Simulation summary

When GaScN2 in P-4m2 is calculated with PBEsol, the softest optical mode frequency at q = 0 (negative if unstable) is 193.7 1/cm and the average electronic part of the relative permittivity is 6.582. When Cu3Sn in P63/mmc (+1.5% uniaxial strain along [1-100]) is calculated with MACE-MPA-0 (machine-learned potential), the softest optical mode frequency at q = 0 (negative if unstable) is 74.57 1/cm.